In4C in P-1 was studied in r2SCAN, where its mass per unit volume equals 6.42 g/cm^3, its E_coh equals 3.43 eV/atom and its D(EF) equals 0.37 per eV per atom.
Within r2SCAN+rVV10, K2NbSe3 in C2/m is found to have a mass per unit volume of 4.15 g/cm^3, a ΔE vs. competing phases of 121 meV/atom, an E_coh of 3.94 eV/atom and a D(EF) of 0.45 per eV per atom.